[DD-RSH-CAM] distorted-rutile niobium dioxide (#88), chlorine interstitial (remark: the guest may have taken a host atom's site; this charge state isn't settled): distance from the Cl atom to its nearest neighbour, Nb (charge +7) = 2.42 Å